Q: What does r2SCAN meta-GGA give for a neutral S vacancy in V4C2PS [P-6m2] (32-atom cell)?
A: The mean outward shift of the defect site's first shell of neighbours is 0.034 Å and the largest shift of a host atom is 0.065 Å.

Q: What does GGA-PBEsol give for a neutral missing Ge atom (VGe) (site 2 of 4) in SnGe4S2Se3 [R3m] (40 atoms per supercell)?
A: The mean outward shift of the defect site's first shell of neighbours is 0.009 Å and the largest shift of a host atom is 0.318 Å.

Q: What does r2SCAN meta-GGA give for a neutral missing Si atom (VSi) in GaRh2YSi [P4/nmm] (30 atoms per supercell)?
A: The mean outward shift of the defect site's first shell of neighbours is -0.303 Å and the largest shift of a host atom is 1.083 Å.

Q: What does r2SCAN meta-GGA give for a neutral Zn vacancy (site 1 of 2) in MgIr4Zn2Ga [P4/mmm] (32-atom cell)?
A: The mean outward shift of the defect site's first shell of neighbours is -0.048 Å and the largest shift of a host atom is 0.049 Å.